DFT results

Pt2ScGe in Cmcm, orthorhombic; r2SCAN; avg. Im ε_inter for λ from 800 to 2500 nm: 15
VTa2B2 in P4/mbm, tetragonal; r2SCAN; avg. Im ε_inter for λ from 800 to 2500 nm: 35
IrFeCr2 in Immm, orthorhombic; r2SCAN; avg. Im ε_inter for λ from 800 to 2500 nm: 46
CoErSi2 in Cmcm, orthorhombic; r2SCAN; avg. Im ε_inter for λ from 800 to 2500 nm: 24